DFT results

r2SCAN + spin-orbit coupling run on AgNiSe2 in R-3m, No. 166 finished: m_orb(Ni) for M ∥ c = 0.045 Bohr magnetons, orbital moment of Ni for a-axis magnetisation = 0.048 Bohr magnetons
r²SCAN run on La4Ge3S12 in R3c, No. 161 finished: effective mass of electrons = 3.00 m0